Calculated properties

amorphous InGaZnO4, O atom (neighbours Ga at 1.94 Å (which has 5 O), In at 2.08 Å (6 O), Zn at 2.12 Å (5 O), In at 2.39 Å (6 O); 2.18 Å from the defect) at an O vacancy (charge +2; the missing O was bonded to 1 In and 3 Zn; nearest metals Zn at 2.0 Å, Zn at 2.1 Å, In at 2.3 Å, Zn at 2.6 Å and In at 3.2 Å); r2SCAN ΔSCF (remark: not checked against measurements; a learned potential made the glass; without the cell's charged background, about 0.2 eV higher per unit of positive charge); O 1s core-level shift (CLS) from the mean O binding energy in the pristine film: 0.14 eV
diamond cubic Si (space group Fd-3m), interstitial F, charge -1; DFT-r2SCAN; on-site IFC of F (isotropic): 2.3 eV/Å²
loss of one H atom from adsorbed CH2CCH to the Al/Ir-terminated IrAl(110) surface, leaving CH2CC* and H*; harmonic transition-state theory on r2SCAN+rVV10//rev-vdW-DF2 (remark: the same calculation in rev-vdW-DF2 missed its lab check on barriers; a much lower path may exist); log10(k_f/s⁻¹) at 200 °C: -2.2; log10(k_f/s⁻¹) at 300 °C: 0.6; log10(k_f/s⁻¹) at 400 °C: 2.6; log₁₀(k_−1/s⁻¹), reverse step, per site with θ = 1 for each reacting adsorbate, T = 300 °C: 3.3
argon–gallium neutral-atom pair in isolation, lowest electronic state found, relative to the separate atoms; scalar-relativistic LDA (remark: not checked against measurements); interaction energy ΔE_int at 1.1 Å: 59.59 eV; interaction energy ΔE_int at 1.2 Å: 39.92 eV; interaction energy ΔE_int at 1.3 Å: 26.71 eV; interaction energy ΔE_int at 1.4 Å: 17.90 eV; interaction energy ΔE_int at 1.5 Å: 12.05 eV; interaction energy ΔE_int at 1.6 Å: 8.153 eV
CuI(110), reaction Cu(NMe2)* → Cu vacancy + Cu(NMe2)(g) at a top Cu atom (originally bonded to 3 I), 1.52 nm² cell; ωB97M-V//r2SCAN+rVV10 (remark: not checked against measurements; includes a rearrangement of the surface; the vacancy's form may be peculiar to r2SCAN+rVV10); desorption energy of the volatile etch product: 4.07 eV
β-Si3N4 (space group No. 176), P_N, 6h N site, charge +1, 1 unpaired electron, no free-carrier scattering, 1e20 defects/cm³, averaged over directions; HSE06 (partly with r2SCAN force constants) + T-matrix and Boltzmann transport (remark: the same calculation in r2SCAN missed its lab check on dopants that give free carriers; the defect's scattering is probably a little low; leaves out scattering by the defect's spin or reorientation; this method makes the pure crystal's conductivity far too high); lattice thermal conductivity κ_L at 200 K: 101 W m⁻¹ K⁻¹; lattice thermal conductivity κ_L at 400 K: 61.7 W m⁻¹ K⁻¹; lattice thermal conductivity κ_L at 600 K: 45.6 W m⁻¹ K⁻¹
vacuum-separated HfO2 (011) slab containing 4 cation planes and constructed from the non-centrosymmetric orthorhombic structure (space group Pca2_1), polar axis c, with 1 × (OH⁻ added on the positive face and H⁺ added on the negative face) per 37 Å² cell; HSE06 on r2SCAN+rVV10 geometries (remark: this method missed its lab check; sensitive to the arrangement of H; the k-mesh can miss a band edge); IE from the bulk valence band edge (P⁺ face): 8.17 eV; ionisation energy from the bulk band edge (polarisation's negative face): 6.88 eV
zincblende ZnTe, H_Te; DD-RSH-CAM (remark: this method missed its lab check on levels); ZPL position for hole capture by a center of charge -2: 2.33 eV; Franck-Condon shift d_FC for capture of a hole by a center of charge -2: 0.57 eV; mean energy of the phonons coupled to hole capture by a centre of charge -2: 17 meV; lower bound on the electron–phonon coupling strength (Huang–Rhys S) for hole capture at defect charge -2: 33.3; classical energy barrier for hole capture by multiphonon emission at charge -2: 1.37 eV; PL band maximum ħω_max for radiative capture of a VBM hole in charge state -2: 1.77 eV
reaction 5/2 AlH3(N(CH3)3)(g) + 1/2 [RuF5]2(g) → Ru(s) + 5/2 AlHF2(g) + 5/2 N(CH3)3(g) + 5/2 H2(g); r2SCAN+rVV10//rev-vdW-DF2 (remark: this method missed its lab check, putting depositions too far uphill); ΔE_elec of reaction: -8.31 eV; free energy of reaction, ΔG_r, at 200 °C and a partial pressure of 1 bar for each gas: -11.59 eV; free energy of reaction, ΔG_r, at 300 °C and a partial pressure of 1 bar for each gas: -12.22 eV; free energy of reaction, ΔG_r, at 400 °C and a partial pressure of 1 bar for each gas: -12.84 eV
gas-phase reaction e + RhI(CO)3 → CO⁺ + RhI(CO)2 + 2e; r2SCAN-D4//ωB97X-D3(BJ) (remark: not checked against measurements); thermochemical threshold E_th(0 K): 15.37 eV
P21/c ZrO2, clamped to the polar phase's (101) plane at +2% biaxial strain, in its own lowest orientation; DFT-PBEsol (remark: not checked against measurements); mean strain-clamped static permittivity, electronic plus ionic: 21.1; static permittivity normal to the film (at fixed strain, with its long axis at about 45° to the film's normal, its twofold axis in the film's plane and the normal within its obtuse angle): 22.8; mean electronic dielectric constant: 5.47; lowest principal low-frequency permittivity at constant strain, electronic plus ionic: 18.5; intermediate principal component of the static permittivity tensor (clamped): 20.9; maximum principal static dielectric constant, strain-clamped: 23.8
reaction Ta(N(CH3)2)3(NH3)* → Ta(HN(CH3)2)(N(CH3)2)2(NH2)* on N-terminated ε-TaN(10-11); harmonic transition-state theory on r2SCAN+rVV10//rev-vdW-DF2 (remark: the same calculation in rev-vdW-DF2 missed its lab check on barriers); log10(k_f/s⁻¹) at 200 °C: 5.5; log10(k_f/s⁻¹) at 300 °C: 6.8; log10(k_f/s⁻¹) at 400 °C: 7.8; log₁₀ of the backward rate constant k_b (s⁻¹) at 300 °C: 4.9
unsaturated bond on a Si atom bonded to three C atoms, close to the interface of SiO2 on the polar faces of 4H-SiC, model 2, 0.8 Å into the 4H-SiC from interface 1, the Si face, (0001), of 4H-SiC against SiO2, Fermi level at the VBM of 4H-SiC, against H2 molecules; DFT-HSE06 (remark: one site in one model; not checked against measurements); formation energy starting from the H-saturated site, charge state q = +1: -0.29 eV; formation energy starting from the H-saturated site, charge state q = 0: 1.48 eV; formation energy starting from the H-saturated site, charge state q = -1: 4.41 eV
breakup of the free negative ion SiH3(NSi2H6)⁻ into SiH2(NSi2H6) and H⁻ fragments; ωB97M-V//ωB97X-D3(BJ) (remark: not checked against measurements; the ion is at best metastable); energy of dissociation at 0 K: 2.40 eV
clean (110) surface of NiAl, surface Al atom (bonded to 6 Ni and 3 Al, and to F of the adsorbate; 0.2 Å above the adsorbate-free surface's top heavy atom; one of 4 alike) beside intact adsorbed WF6, coverage 1.08 per nm²; r2SCAN ΔSCF on r2SCAN+rVV10 geometries (remark: its lab check passed, but had no case like this; partly dissociated, with a bond stretched by over 18%; may be in another magnetic state; its calibration, in a metal, may not carry over; at best metastable, as a reacted form is lower); Al 2p3/2 binding energy (referenced to the Fermi level, calibrated to one measured line): 72.81 eV
S in place of one Mo atom 4.4 Å below the Mo(110) surface; BEEF-vdW on rescaled rev-vdW-DF2 geometries (remark: the same calculation in rev-vdW-DF2 missed its lab check on pure metals); reaction energy for substituting S for Mo, consuming H2S(g) and releasing H2(g) and Mo(s): 1.30 eV
SiHBr3 adsorbed on the Si-terminated HfSi(210) surface (b < c < a); r2SCAN+rVV10//rev-vdW-DF2 (remark: the same calculation in rev-vdW-DF2 missed its lab check; some starts fell apart, so it may be short-lived); adsorbate binding energy (negative = attractive): -2.06 eV; formation energy relative to HBr(g), SiH4(g) and H2(g): -4.46 eV
(101) facet of SiO2 in the α-cristobalite phase capped with 4.9 OCH3 per nm², surface Si atom (bonded to 4 O; 2.8 Å below the surface's top heavy atom; one of 4 alike); r2SCAN+rVV10; length of the shortest silicon–oxygen bond: 1.61 angstrom; longest Si–O bond: 1.62 angstrom
SiH3 adsorbed on the Si-terminated C54-TiSi2(111) surface precovered with 17.6 Si atoms/nm², 1.36 nm² cell; RPBE//rev-vdW-DF2 (remark: the same calculation in rev-vdW-DF2 missed its lab check on clean surfaces; the surface itself rearranges; the layer rearranges into a lower form than its reference; the layer has a lower arrangement that the search missed; the search may have missed a lower arrangement of the layer); formation energy referenced to gas-phase SiH4 and H2: -0.60 eV; ΔE_ads relative to the clean surface (positive = weaker adsorption): -0.62 eV
Ta (space group No. 229), Mn_Ta; RPBE + defect scattering theory (remark: it's magnetic in only some functionals); residual resistivity per atomic percent in the dilute limit: 1.38 μΩ cm per at.%
gaseous CH2OMe, name: methoxymethyl radical; ωB97X-D3(BJ); zero point energy (ZPE): 1.803 eV; lowest harmonic frequency: 166 cm⁻¹; highest harmonic frequency ω_max: 3283 cm⁻¹
gas-phase ion-pair formation e⁻ + InMeI → InI⁺ + CH3⁻ + e⁻; ωB97M-V//ωB97X-D3(BJ) (remark: not checked against measurements); thermochemical threshold E_th(0 K): 9.39 eV
hydrogen–zinc neutral-atom pair in isolation, lowest electronic state found, classical scattering by the repulsive part of the potential, by centre-of-mass energy; scalar-relativistic PBE0 (remark: not checked against measurements); cross section for momentum transfer at an energy of 100 eV: 0.763 Å²; cross section for momentum transfer at an energy of 300 eV: 0.349 Å²; cross section for momentum transfer at an energy of 1000 eV: 0.127 Å²; cross section for momentum transfer at an energy of 3000 eV: 0.0391 Å²
bare amorphous Al2O3, reaction Al* + HCOOH(g) → Al(HCOO)* + H* (on O) at a top Al atom (originally bonded to 3 O), 1.11 nm² cell; rev-vdW-DF2//r2SCAN+rVV10 (remark: not checked against measurements; one patch of a glass that a learned potential made); ΔE_rxn for the ligand-uptake step: -2.51 eV